Calculated properties

## Zn/Ta co-substituted anatase TiO2 with 4 Zn and 8 Ta on the Ti sublattice per 12 f.u., lowest-energy configuration in the search, zero-stress geometry, symmetry P-1, a ≤ b along the parent anatase axes
PBEsol results
remark: the same calculation in PBEsol on the r2SCAN+rVV10 structure missed its lab check
optical permittivity along a: 4.86
optical permittivity along b: 4.98
optical permittivity along c: 4.59

## perovskite-phase BaTiO3 with 1 gallium and 1 tantalum co-substituted for titanium in every 8 formula units, most stable configuration found, fully relaxed, monoclinic Cm, pseudocubic a ≤ b ≤ c
PBEsol on r²SCAN+rVV10 geometries results
remark: this method missed its lab check
optical permittivity along a: 5.79
optical permittivity along b: 5.79
optical permittivity along c: 5.64

## (111) SrZrO3/BaZrO3 perovskite SL, 3/1 cation-plane stacking, zero stress, P21 symmetry, pseudocubic a ≤ b ≤ c
PBEsol results
remark: the same calculation in PBEsol on the r2SCAN+rVV10 structure missed its lab check
optical permittivity along a: 4.73
optical permittivity along b: 4.75
optical permittivity along c: 4.75

## rutile-type TiO2 with 4 substitutional Sb and 1 vacancy, both on the Ti sublattice, per 16 formula units, most stable configuration found, fully relaxed, C2/m symmetry, ideal rutile axes, a ≤ b
PBEsol on r²SCAN+rVV10 geometries results
remark: this method missed its lab check; the rutile cell can't hold a distortion that may lower it
optical permittivity along a: 5.77
optical permittivity along b: 5.83
optical permittivity along c: 6.87

## (Ga, Li)-codoped rock-salt MgO (2 Ga and 2 Li replacing Mg, 16 formula units), lowest-energy configuration found, zero stress, space group P4/mmm, pseudocubic axes with a ≤ b ≤ c
PBEsol on r²SCAN+rVV10 geometries results
remark: this method missed its lab check
optical permittivity along a: 3.36
optical permittivity along b: 3.33
optical permittivity along c: 3.33

## rutile TiO2 supercell (16 formula units) with 2 Ga and 1 W substituting for Ti atoms, minimum-energy configuration among those tried, full stress relaxation, space group 42, ideal-rutile a ≤ b
LDA results
remark: the same calculation in PBEsol on the r2SCAN+rVV10 structure missed its lab check
optical permittivity along a: 6.88
optical permittivity along b: 6.88
optical permittivity along c: 8.12

## SrO:Be (rock salt, 1 Be_Sr in 16 f.u.), sp. gr. R3m, zero applied stress, pseudo-cubic basis with c ≥ b ≥ a
PBEsol results
remark: the same calculation in PBEsol on the r2SCAN+rVV10 structure missed its lab check
optical permittivity along a: 3.79
optical permittivity along b: 3.79
optical permittivity along c: 3.79

## perovskite SrHfO3 with 1 In substituting for Hf and 1 H interstitial per 8 formula units, lowest-energy configuration found, zero stress, space group P1, pseudocubic axes with a ≤ b ≤ c
PBEsol results
remark: the same calculation in PBEsol on the r2SCAN+rVV10 structure missed its lab check
optical permittivity along a: 4.39
optical permittivity along b: 4.38
optical permittivity along c: 4.33

## perovskite-phase SrHfO3 with 1 bismuth and 1 lithium co-substituted for strontium in every 8 formula units, lowest-energy configuration found, zero stress, space group Pm, pseudocubic axes with a ≤ b ≤ c
LDA results
remark: the same calculation in PBEsol on the r2SCAN+rVV10 structure missed its lab check
optical permittivity along a: 4.66
optical permittivity along b: 4.59
optical permittivity along c: 4.62

## Ruddlesden-Popper Sr5Ti4O13 with 2 Ti replaced by Sn per 2 formula units, lowest arrangement found, stress-free, space group Cc, the ideal Ruddlesden-Popper cell's axes a ≤ b
PBEsol results
remark: the same calculation in PBEsol on the r2SCAN+rVV10 structure missed its lab check
optical permittivity along a: 5.32
optical permittivity along b: 5.32
optical permittivity along c: 5.16

## Lu-doped rutile TiO2 with 1 Lu replacing Ti and 1 interstitial H per 16 formula units, lowest in energy of the arrangements tried, relaxed to σ_ij = 0, P1 space group, indexed on the ideal rutile cell with a ≤ b
PBEsol on r²SCAN+rVV10 geometries results
remark: this method missed its lab check; the rutile cell can't hold a distortion that may lower it
optical permittivity along a: 6.84
optical permittivity along b: 6.88
optical permittivity along c: 8.10

## rutile TiO2 supercell (12 formula units) with 4 Mg and 8 Sb substituting for Ti atoms, most stable configuration found, fully relaxed, P42/mnm symmetry, ideal rutile axes, a ≤ b
PBEsol results
remark: the same calculation in PBEsol on the r2SCAN+rVV10 structure missed its lab check
optical permittivity along a: 4.19
optical permittivity along b: 4.19
optical permittivity along c: 4.50

## B-doped rutile TiO2 with 1 B replacing Ti and 1 interstitial H per 16 formula units, lowest in energy of the arrangements tried, relaxed to σ_ij = 0, P1 space group, indexed on the ideal rutile cell with a ≤ b
PBEsol results
remark: the same calculation in PBEsol on the r2SCAN+rVV10 structure missed its lab check; the rutile cell can't hold a distortion that may lower it
optical permittivity along a: 6.74
optical permittivity along b: 6.80
optical permittivity along c: 8.00

## perovskite CaTiO3 with 1 Pb for Ca in 8 formula units, stress-free, space group Pm, pseudocubic axes a ≤ b ≤ c
LDA results
remark: the same calculation in PBEsol on the r2SCAN+rVV10 structure missed its lab check
optical permittivity along a: 6.59
optical permittivity along b: 6.58
optical permittivity along c: 6.53

## (Zr, Li)-codoped rock-salt MgO (1 Zr and 2 Li replacing Mg, 16 formula units), most stable configuration found, fully relaxed, monoclinic Cm, pseudocubic a ≤ b ≤ c
LDA results
remark: the same calculation in PBEsol on the r2SCAN+rVV10 structure missed its lab check
optical permittivity along a: 3.32
optical permittivity along b: 3.31
optical permittivity along c: 3.32

## MgO:Zn (rock salt, 2 Zn_Mg in 16 f.u.), one quasi-random cell, stress-free, space group Fmmm, pseudocubic axes a ≤ b ≤ c
LDA results
remark: the same calculation in PBEsol on the r2SCAN+rVV10 structure missed its lab check
optical permittivity along a: 3.30
optical permittivity along b: 3.30
optical permittivity along c: 3.30